| crystal | symmetry | case | theory | surface energy [J m⁻²] |
|---|---|---|---|---|
| Fe8Ga | #139 | (1 0 1)-oriented surface | r²SCAN | 2.26 |
| AcCo2Al9 | #191 | (30-31)-oriented surface, spin-restricted | r²SCAN | 1.42 |
| IrCu2Zn | Cmcm | (100) surface | r²SCAN | 1.75 |
| Zn3Se2S | #44 | (1 3 2)-oriented surface | r2SCAN+rVV10 | 0.59 |